Calculated properties

## bixbyite In2O3 (Ia-3), Br on O's site, charge +2, spin 1/2, about C1 symmetry
DFT-HSE06 results
summed spin population Σρ(Br): 0.22 electrons
summed spin population Σρ(In): -0.01 electrons
summed spin population Σρ(O): 0.79 electrons